1. 4H-SiC, (Ti_Si + Nᵢ) complex, 4H polytype, charge +2, spin 1/2, on the quasi-cubic site of Si, about Cs symmetry, nucleus: N with 1 C at 1.26 Å, 1 Si at 1.83 Å and 1 Ti at 2.15 Å, part of the defect and with the most spin: r2SCAN on HSE06 geometries (remark: in a test radical the isotropic part was over 25% off the all-electron value) isotropic ¹⁴N hyperfine coupling a 34.1 MHz, axial ¹⁴N hyperfine coupling b (A∥ = a + 2b) 28.2 MHz
2. amorphous indium gallium zinc oxide with an atomic ratio of In:Ga:Zn = 3:2:1, In atom (bonded to 6 O; 3.22 Å from the defect) at an O vacancy holding one H (charge -1; as H on metal; the missing O was bonded to 2 In and 1 Ga; nearest metals Ga at 1.7 Å, In at 1.8 Å, In at 2.2 Å, Ga at 3.1 Å and Ga at 3.4 Å): LAK on r2SCAN geometries (remark: such values missed their lab check, which had only other elements; a learned potential made the glass; it may ionize in a larger cell; metals trap two of the electrons, and in HSE06 such forms are almost never as stable as charge +1) quadrupole coupling C_Q of ¹¹⁵In -239 MHz
3. monoclinic HfO2 (P21/c), Ba on Hf's site next to interstitial Cu, charge +1, spin 1, about C1 symmetry, nucleus: O with 2 Hf at 2.01 to 2.05 Å, 1 O at 2.04 Å and 1 Ba at 2.44 Å, 3.82 Å from the atom with the most spin: DD-PBE0 on HSE06 geometries isotropic ¹⁷O hyperfine coupling a -30.5 MHz, axial ¹⁷O hyperfine coupling b (A∥ = a + 2b) -37.6 MHz, quadrupole coupling eQVzz/h of ¹⁷O -6.65 MHz, net spin on the atom (in its Voronoi cell) 0.441 electrons
4. amorphous indium gallium zinc oxide with an atomic ratio of In:Ga:Zn = 2:1:1, Ga atom (bonded to 4 O; to 5 O without the defect; 2.88 Å from the defect) at interstitial H (charge +1; as a hydroxyl; nearest metals Zn at 2.5 Å, In at 2.6 Å, Zn at 2.7 Å, Ga at 2.9 Å and Zn at 2.9 Å): LAK on r2SCAN geometries (remark: such values missed their lab check; a learned potential made the glass; includes a lasting rearrangement of the glass) quadrupole coupling C_Q of ⁷¹Ga -30.2 MHz